We ran r2SCAN+rVV10 on GaBe$_{2}$HgCuTe$_{5}$ (C2) and found that its E$_{form}$ is -0.3 eV per atom. We ran r2SCAN+rVV10 on Be$_{3}$MgPo$_{2}$Te$_{2}$ (P-4m2) and found that its mean atomic volume is 26 Å^3/atom. We ran the study of adsorption in BEEF-vdW (on RPBE's structures) on the (0001) surface of Mg6Zr2C (P-3m1) and found that its Bayesian error estimate σ for the adsorption energy of nitrogen (BEEF-vdW) is 0.73 eV. When Rh (Cmcm) is calculated with r²SCAN, the net magnetization is 0.0 Bohr magnetons per atom. We ran r²SCAN on Zr3NbMoMnGe3 (Imm2) and found that its E$_{form}$ is -0.7 eV per atom. We ran r2SCAN+rVV10 on Zr$_{2}$KSe$_{3}$S (Cmcm) and found that its shear elastic modulus is 12 GPa and its Young's modulus is 31 GPa. When the (010) PtSiS surface (Pca2$_{1}$) is calculated with r2SCAN+rVV10, the ionization potential (IP) is 6.0 eV. We ran r²SCAN on the (10-17) Ni$_{2}$La$_{2}$S surface (R-3m) and found that its surface energy per unit area is 1.0 J/m2. When Sn$_{3}$Pt$_{2}$RhSr$_{3}$ (P-62m) is calculated with r²SCAN, the E$_{form}$ is -0.8 eV per atom. We ran r²SCAN on NiAs-type magnesium selenide and found that its shear elastic modulus is 37 GPa and its Young's modulus is 94 GPa. When LuHfTaN4 (P21) is calculated with TASK, the computed smallest vertical gap minus fundamental gap at the TASK level is 0.34 eV. We ran r2SCAN+U on W$_{3}$MnLi$_{2}$O$_{12}$ (P2/c) and found that its bulk modulus is 116 GPa. We ran r²SCAN on rocksalt cerium nitride and found that its shear elastic modulus is 80 GPa and its Young's modulus is 196 GPa. We ran r2SCAN+rVV10 on MgLa$_{2}$BaSe$_{5}$ (Pnma) and found that its mean atomic volume is 29 Å^3/atom. We ran r2SCAN, against HSE06's band edges on the point defect Sb$_{Te}$ in Al$_{2}$Zn$_{2}$Te$_{5}$ (P2$_{1}$) and found that its acceptor transition level relative to the valence band maximum is 1.09 eV, its depth ΔE of the deepest defect level from the closer of E$_{c}$ and E$_{v}$ is 1.09 eV, its defect-related photoluminescence (PL) peak energy is 1.07 eV and its classical energy barrier to non-radiative capture at the defect is 0.87 eV. We ran r²SCAN on Au$_{2}$Ta$_{3}$B$_{4}$ (Immm) and found that its mean atomic volume is 12 Å^3/atom. When Ag2Te3O8 (P21/c) is calculated with HSE06, the computed VBM–CBM gap is 2.7 eV. When MgCs$_{2}$GeTe$_{4}$ (I-42m) is calculated with HSE06+D3, the net magnetization is 0.0 Bohr magnetons per atom. We ran r2SCAN+rVV10 on the (12-1) NiRb$_{2}$Te$_{2}$ surface (C2/m) (NM calculation) and found that its surface energy per unit area is 0.4 J/m2. We ran r²SCAN on defect chalcopyrite HgGa2S4 (I-4) and found that its computed E$_{g}$ (direct) is 2.05 eV. As measured, it has a smallest direct gap of 2.84 eV (thiogallate, 300 K, optical). When WNb$_{2}$BaO$_{6}$ (P-62m) is calculated with G0W0 with spin-orbit coupling, the computed VBM–CBM gap is 2.3 eV. We ran r²SCAN on TaZnSi$_{2}$N$_{4}$ (P-6m2) and found that its bulk modulus is 119 GPa. When AlNaTe$_{2}$ (Pna2$_{1}$) is calculated with r2SCAN+rVV10, the shear elastic modulus is 11 GPa and the Young's modulus is 27 GPa. When Ba$_{7}$O$_{9}$ (P-1) is calculated with r²SCAN, the mass per unit volume is 5.81 g/cm^3 and the energy of cohesion is 4.99 eV per atom. We ran r²SCAN on Pb$_{5}$O$_{8}$ (C2/m) and found that its E$_{form}$ is -1.1 eV per atom. We ran r²SCAN on rutile titanium dioxide (P4$_{2}$/mnm) and found that its Wulff-averaged surface energy is 0.98 J/m2, its dominant facet family's share of the equilibrium crystal shape (ECS) area is 46 %, its Wulff shape flatness is 1, its elongation of the Wulff polyhedron is 1.61, its Wulff shape sphericity Ψ is 0.91 and its E$_{f}$ of a 5 nm nanoparticle is -3.229 eV per atom. In the lab, TiO2 (P42/mnm) shows a mean surface energy of 2.2 J/m² (rutile, surface enthalpy). We ran r²SCAN on AuAg$_{7}$F$_{4}$ (P3m1) and found that its mass per unit volume is 9.54 g/cm^3, its ΔE vs. competing phases is 18 meV per atom, its energy of cohesion is 3.05 eV per atom and its total density of states (TDOS) at E$_{F}$ is 0.11 per eV per atom. When InTlTeO$_{6}$ (Cmmm) is calculated with HSE06, the computed E$_{g}$ (direct) is 1.01 eV. We ran r2SCAN+rVV10 on LiMg2CoAs2 (P-4m2) and found that its E$_{form}$ is -0.5 eV per atom. We ran r²SCAN on Pd$_{2}$RhCa$_{3}$Sr$_{3}$ (P-62m) and found that its bulk modulus is 37 GPa. We ran r²SCAN on the point defect He$_{i}$ in ZnZr$_{3}$C (Cmcm) (remark: in a cell of 20 atoms) and found that its E$_{bind}$ (single He interstitial) is -2.03 eV and its ΔV on adding one He atom is 5.5 Å^3. When Na4Si3B3O12I (P-43n) is calculated with r2SCAN+rVV10, the bulk modulus is 103 GPa.